r2SCAN+SOC gives Sr3AsBi (space group Pmmn, #59) an electron effective mass of 0.23 m₀.

GGA-PBEsol predicts that SrCuO4 (space group P-1, #2) (remark: doubtful: it relaxed to a cell whose proportions differ from the given one's by over 8%) has an electron effective mass of 1.37 m₀.